When a-(GeO2)0.51(TiO2)0.49 is calculated with r²SCAN+rVV10 (remark: a learned potential made the glass), the average Born effective charge of Ge is 3.80 e, the average Born effective charge of O is -2.09 e and the average Born effective charge of Ti is 4.56 e.
When a-Si19C42H39 (at.%, mass density 1.984 g cm⁻³) is calculated with r²SCAN+rVV10 (remark: a learned potential made the glass), the constant-volume specific heat (harmonic approximation, 100 K) is 0.214 J/(g K), the constant-volume specific heat (harmonic approximation, 150 K) is 0.395 J/(g K), the constant-volume specific heat (harmonic approximation, 200 K) is 0.578 J/(g K), the constant-volume specific heat (harmonic approximation, 250 K) is 0.755 J/(g K), the constant-volume specific heat (harmonic approximation, 300 K) is 0.919 J/(g K) and the constant-volume specific heat (harmonic approximation, 400 K) is 1.19 J/(g K).
When a-(La2O3)0.397(Nb2O5)0.19(ZrO2)0.333(HfO2)0.079 is calculated with r²SCAN+rVV10 (remark: a learned potential made the glass; this method failed its lab check; its conductivities tend to be low), the κAF at 600 K is 0.880 W m-1 K-1.
We ran r²SCAN+rVV10 on a-As10Te90 (at.%) (remark: a learned potential made the glass; this method failed its lab check; its conductivities tend to be low) and found that its κAF at 600 K is 0.141 W m-1 K-1.